When the band of the bend of OH bonded to Si (mixed with the motion of the slab's own bonds; the lower in wavenumber of 2 such; one mode per cell) at the reacting site after the step O-SiMe3* + ZnEt2 → O-ZnEt* + SiMe3Et (earlier: SiMe3(NMe2) binds at O-H and loses NMe2 as HNMe2) on α-cristobalite SiO₂(101) surface with 4.9 single silanol groups per nm² (1.6 nm² cell) is calculated with GGA-PBEsol (remark: such values missed their lab check in r2SCAN+rVV10; the product may have lower forms; less sure, as it couples to atoms that were held), the harmonic wavenumber is 847 cm-1.